NbSi2 (niobium disilicide) [P6222, #180], vacancy-assisted gold migration, replacing niobium, with a niobium-site vacancy as its partner by optB86b-vdW on r2SCAN geometries (remark: the same calculation in r2SCAN missed its lab check; an upper bound) -> activation energy of diffusion at a fixed vacancy concentration 4.61 eV
aqueous etch step in which H2O cleaves the Ge-Ge bond of Ge(GeH3)3-GeH3 (cluster model of Ge) with assistance from NH3, extra explicit H2O: 3, etchant: 1 mol/L, pathway: direct, no adduct by LC-ωPBE-D3(BJ)/SMD//B3LYP-D4 (remark: this method missed its lab check; the change with temperature is unreliable; ωB97M-V's barriers for Ge and SiGe are far above those from measured etch rates) -> log10 of the Eyring rate per bond in s⁻¹ (80 °C, 1 mol/L of etchant) -11.4
α-aluminum oxide [R-3c, #167], tellurium at the oxygen position, spin-polarized, total moment 1 μB at charge state +3 and 0 μB at charge state +2, not the lowest-energy structure but a metastable one at charge state +3 by HISS (remark: one charge is never the lowest (negative U); such values missed their lab check) -> vertical emission energy if radiative (electron capture at charge +3) 5.28 eV, vertical photoionization energy (electron release from charge +2) 8.16 eV, vertical emission energy if radiative (hole capture at charge +2) 1.29 eV, vertical photoionization energy (hole release from charge +3) 4.17 eV
V2AlC (vanadium aluminum carbide) [P63/mmc, #194], vacancy-assisted cadmium migration, replacing aluminum, with an aluminum-site vacancy as its partner by optB86b-vdW on r2SCAN geometries (remark: the same calculation in r2SCAN missed its lab check) -> activation energy of diffusion at a fixed vacancy concentration 0.73 eV
amorphous In-Ga oxide (In:Ga = 1:2), O atom (bonded to 1 In and 2 Ga; 3.81 Å from the defect) at an O vacancy (charge +2; the missing O was bonded to 1 In and 2 Ga; nearest metals Ga at 2.0 Å, Ga at 2.1 Å, In at 2.2 Å, Ga at 3.3 Å and Ga at 3.5 Å) by r2SCAN (remark: such values missed their lab check; a learned potential made the glass) -> quadrupole coupling C_Q of ¹⁷O 4.90 MHz, field-gradient asymmetry η 0.47
Ir (iridium) [Fm-3m, #225], random distribution of Mg on the Ir sublattice, defect-to-lattice-site ratio 12.0:100 by PBEsol -> shortest distance from Mg to the nearest Mg 2.70 Å, shortest distance from Mg to the nearest Ir 2.66 Å, shortest distance from Ir to the nearest Ir 2.63 Å
NbN (niobium nitride) [P-6m2, #187], cadmium at the niobium position by r2SCAN (remark: a structure wasn't relaxed in its final electronic state) -> Bader charge of Cd 0.79 e, magnetic moment of Cd 0.04 μB, relaxation volume 3.5 Å³, shortest Cd-N distance 2.37 Å, shortest Cd-Nb distance 2.85 Å
an O vacancy with added NH near the interface of monoclinic HfO2(001) on amorphous SiO2, 2.0 Å into the amorphous SiO2 from interface 1 by HISS (remark: one site in one model; the same calculation in HSE06 missed its lab check) -> transition level above valence band of monoclinic HfO2 (+3/+1) 2.30 eV, transition level above valence band of monoclinic HfO2 (+1/0) 2.65 eV
baddeleyite (zirconium dioxide), germanium at the zirconium position next to carbon at the oxygen position, charge -1, spin 1/2, on the O site with 4 Zr at a mean 2.21 Å, about C1 symmetry, nucleus: Zr with 6 O at 2.02 to 2.34 Å and 1 C at 2.32 Å, 2.32 Å from the atom with the most spin by DD-PBE0 on HSE06 geometries (remark: this charge is never the stable one; the isotropic part lacks core polarization) -> axial ⁹¹Zr hyperfine coupling b (A∥ = a + 2b) -3.87 MHz
ZrO2:(Ga,V) in the polar Pca2₁ phase, on 9.38% and 9.38% of cation sites respectively, σ = 0, single SQS configuration, Zr26Ga3V3O64 by r2SCAN (remark: not checked against measurements; the polar phase is strongly distorted) -> lattice constant a 5.335 Å, lattice constant b 5.021 Å, lattice constant c 5.063 Å
Si0.5Ge0.5(100)-2×1 with one H saturating the dangling bond of each dimer atom, etch step (*Ge)(*Si)Si(OH)2 + H2O(g) + H2O(g) → (*Ge)Si(OH)3 + *SiH + H2O(g) (H2O breaking the Si-Si back bond, with a second H2O as the proton's relay; once the site has reacted with 1 H2O), Si site (starting bonds O 1.64, O 1.65, Si 2.36, Ge 2.41 Å) whose 2.36 Å bond is broken, cell area 1.22 nm² by r2SCAN+rVV10 (remark: not checked against measurements; one random arrangement of the alloy) -> co-adsorption energy of both molecules before reaction (negative if bound) -1.06 eV, reaction energy (from the separated reactants to the separated products, at the best site found) -0.96 eV
reaction Ni(iPr-dad)2* → Ni(iPr-dad)* + iPr-dad* on Al-terminated Ni2Al3(10-11), iPr-dad: 1,4-diisopropyl-1,4-diazabutadiene by RPBE//rev-vdW-DF2 (remark: the path may rise further; only an estimate, as no saddle converged) -> activation barrier from the adsorbed reactant 0.54 eV, energy of the transition state relative to the gas-phase reactant 0.45 eV
the gas-phase reaction Hf(N(CH3)2)4 + Si(NH2)4 → Hf(N(CH3)2)3(NH2) + Si(NH2)3(N(CH3)2), second reactant: a molecular model of an amino group; surface modeled: silicon nitride by ωB97M-V//ωB97X-D3(BJ) (remark: not checked against measurements) -> reaction enthalpy at 298 K 5.4 kJ/mol, Gibbs energy of reaction at 100 °C and 1 bar -5.7 kJ/mol, Gibbs energy of reaction at 200 °C and 1 bar -9.1 kJ/mol, Gibbs energy of reaction at 300 °C and 1 bar -12.6 kJ/mol, Gibbs energy of reaction at 400 °C and 1 bar -16.2 kJ/mol
reaction Ti(CH3)2Cp2* → Ti(CH2)(CH3)Cp2* + H* on Si-terminated C54-TiSi2(111) precovered with 8.8 Cl per nm², lateral cell area: 1.82 nm² by r2SCAN+rVV10//rev-vdW-DF2 (remark: the same calculation in rev-vdW-DF2 missed its lab check on clean surfaces' barriers; the barrier may be far too high, as the path may not begin at the reactant's lowest pose; the surface itself rearranges; counts from the reactant's rearranged layer; the top may be too high, as its layer is in a higher form than the reactant's; may include a further rebuilding of the surface; only an estimate, as no saddle converged; it binds differently on the clean surface) -> energy of the transition state less that on the clean surface, both relative to the gas 2.59 eV
Fe on Si's site near the interface of pseudomorphic Si0.75Ge0.25 on Si(001), 2.1 Å into the Si0.75Ge0.25 from interface 1, at a site bonded to 4 Si by TASK (remark: one site in one model; shallow levels aren't counted) -> stable charge with the Fermi level at the VBM of Si0.75Ge0.25 0.00 e, stable charge with the Fermi level at the CBM of Si0.75Ge0.25 -1 e
pristine TiN (100) facet, C atom (in C3H7O; bonded to H, O and 2 C) of the adsorbed product of the step Ti(OiPr)4 → Ti(OiPr)3* + OiPr*, areal coverage of 0.86 per square nanometer by r2SCAN ΔSCF on r2SCAN+rVV10 geometries (remark: not checked against measurements; not fully relaxed in its magnetic state; the product may have lower forms) -> initial-state part of the C 1s shift (relative to C bonded to H, O and 2 C in gaseous Ti(OiPr)4, after adding the adsorbate-free surface's work function) 0.26 eV
CCHCHCCHC adsorbed on tetragonal MoSi2(110) with mixed Mo/Si termination by rev-vdW-DF2 (remark: this method missed its lab check) -> formation energy (against CH4(g) and H2(g)) 6.27 eV
interstitial H in amorphous In-Si oxide (In:Si = 5:1), 155-atom sample no. 4 by HSE06 + transition-state theory with r2SCAN prefactors (remark: a learned potential made the glass; the activation energy is too high, to judge by measurements on In-Ga-Zn oxides) -> activation energy of the defect's diffusivity (charge +1, 100 to 400 °C) 1.36 eV, log10 of the diffusivity's Arrhenius prefactor in cm²/s (charge +1, 100 to 400 °C) -1.0
reaction Al(N(CH3)2)3* → Al(N(CH3)2)2* + N(CH3)2* on Al-terminated θ-CuAl2(001) precovered with 2.2 acac per nm², 1.83 nm² cell, acac: acetylacetonate by harmonic transition-state theory on optB88-vdW//rev-vdW-DF2 (remark: the same calculation in rev-vdW-DF2 missed its lab check on clean surfaces' barriers; the layer has a lower arrangement that the search missed; the surface itself rearranges; the layer rearranges into a higher form than its reference, and a lower one may exist; may be too fast, as any rise to the separated fragments isn't counted) -> log10 of the reaction probability per collision from the gas (300 °C, if the layer doesn't block it) -7.6
SiH2I2 adsorbed on Br-precovered (7.4 nm⁻²) Si-terminated Mo3Si(110), lateral cell area: 1.35 nm² by r2SCAN+rVV10//rev-vdW-DF2 (remark: the same calculation in rev-vdW-DF2 missed its lab check on clean surfaces) -> adsorption energy (negative if bound) -0.45 eV
hydroxylated (-111) surface of monoclinic HfO2 with 2.3 terminal OH/nm² and 2.3 bridging OH/nm², band of the bend of OH bonded to two Hf (the 2nd highest in wavenumber of 3 such; one mode per cell) at the reacting site after the step O-H* + HfBr4 → O-HfBr3* + HBr, A_cell = 1.3 nm² by r2SCAN+rVV10 (remark: such values missed their lab check in r2SCAN+rVV10; the product may have lower forms) -> harmonic wavenumber 927 cm-1, harmonic wavenumber with D in place of H 669 cm-1
wurtzite gallium nitride [P63mc, #186], nitrogen vacancy next to beryllium at the gallium position, spin-polarized, total moment 0 μB at charge state +2 and 1 μB at charge state +1 by HSE06 (remark: one charge is never the lowest (negative U); such energies were too low in their lab check) -> vertical emission energy if radiative (electron capture at charge +2) 1.03 eV, vertical photoionization energy (electron release from charge +1) 3.03 eV, vertical emission energy if radiative (hole capture at charge +1) 0.18 eV, vertical photoionization energy (hole release from charge +2) 2.18 eV
beta-gallium(III) oxide, lithium at the gallium position next to iron at the gallium position, charge 0, spin 5/2, on the Ga site with 4 O at a mean 1.84 Å and the Ga site with 6 O at a mean 2.00 Å, about C1 symmetry, nucleus: Fe with 6 O at 1.73 to 2.11 Å, part of the defect and with the most spin by HSE06 -> net spin on the atom (in its Voronoi cell) 3.556 electrons, net s spin on the atom (in its PAW sphere) 0.013 electrons, net p spin on the atom (in its PAW sphere) 0.023 electrons, net d spin on the atom (in its PAW sphere) 3.489 electrons
the gas-phase ion-pair formation e⁻ + Co(acac)(C4H6) → Co(acac)⁻ + 1,3-C4H6⁺ + e⁻, acac: acetylacetonato, ligand: butadiene by B2GP-PLYP-D3(BJ)//ωB97X-D3(BJ) (remark: not checked against measurements) -> thermochemical threshold energy at 0 K 10.25 eV
2H-WSe2 (P63/mmc) with P on 2.08% of the Se sites (6.7×10²⁰ cm⁻³), bulk layered crystal, periodic array of neutral dopants, at the undoped r2SCAN+rVV10 lattice, no spin-orbit coupling by TASK on r2SCAN+rVV10 geometries (remark: not checked against measurements; the sampled k-points may miss some valleys) -> Fermi level below the valence band edge (undoped host with as many holes in jellium) 0.300 eV
a-InZnO (In:Zn = 1:1), O atom (neighbours Zn at 2.03 Å (which has 4 O), In at 2.12 Å (6 O), In at 2.12 Å (5 O), In at 2.54 Å (5 O)), pristine, quenched model 5, 1 eV broadening, energies calibrated against the measured ZnO peak by r2SCAN with a full core hole (remark: not checked against measurements; a learned potential made the glass) -> peak cross-section of the O K-edge absorption (1st of 3 peaks) 0.94 Mb, peak cross-section of the O K-edge absorption (2nd of 3 peaks) 0.80 Mb, peak cross-section of the O K-edge absorption (3rd of 3 peaks) 0.44 Mb
3C-SiC (F-43m) with S on 1.56% of the Si sites (7.6×10²⁰ cm⁻³), periodic array of neutral dopants, at the undoped r2SCAN lattice, site symmetry -43m, no spin-orbit coupling by TASK on r2SCAN geometries (remark: not checked against measurements; another form is close in energy, and other methods may prefer it) -> shift of the valence band edge on doping (aligned at the host's cores) -0.034 eV, spectral weight kept by the valence band edge 97 %, share of the valence band edge on S 0.2 %, shift of the conduction band edge on doping (aligned at the host's cores) -0.137 eV, spectral weight kept by the conduction band edge 96 %, share of the conduction band edge on S 5.9 %
trigonal tellurium, substitutional arsenic atom, using elemental reference phases for the atomic chemical potentials by HSE06 (remark: an unsure finite-size correction; not checked against measurements) -> formation energy with Fermi level in mid gap 0.39 eV
the reaction Al(C2H5)2Br* → Al(C2H5)Br* + C2H5* on Al-terminated D023-ZrAl3(110) by rev-vdW-DF2 (remark: this method missed its lab check; no saddle, as the path falls straight to the products) -> energy of the proposed path's top above the adsorbed reactant 0.02 eV, energy of the proposed path's top relative to the gas-phase reactant -1.67 eV
the aqueous cleavage of the Ti-N bond of Ti(NH2)3-NHTi(NH2)3 (a cluster model of a nitrogen-rich nitride of Ti) by H3PO4, 3 further explicit waters, etchant at 1 mol/L, a path on which the metal first binds the new group by B3LYP-D4/C-PCM (remark: this method missed its lab check; the metal has fewer neighbors than in many solids, so may react far more easily than its film; the metal may hold too few waters; ωB97M-V's barriers on metals are below measured ones; forms with a further bridge, which can be much lower, were left out) -> Gibbs energy rise at 25 °C (between the two points that set ωB97M-V's barrier) 26.7 kJ/mol
the reaction Rh(EtCp)(chd)* → Rh(chd)* + (EtCp)* on Rh(111) precovered with 5.7 NH per nm², 1.57 nm² cell, chd: 1,3-cyclohexadiene by RPBE//rev-vdW-DF2 (remark: DFT didn't follow the whole path) -> energy of the transition state relative to the gas-phase reactant 3.08 eV
interstitial F in a stack of monoclinic HfO2(001) between TiN(111) electrodes, 1.3 Å from the electrode's outer plane at interface 1, 6.3×10¹³ per cm² by r2SCAN (remark: one site in one model) -> number of Bader electrons that the electrode gains from the defect -0.42, length of the F atom's shortest bond, to Ti 2.070 Å, Bader charge of the F atom -0.84 e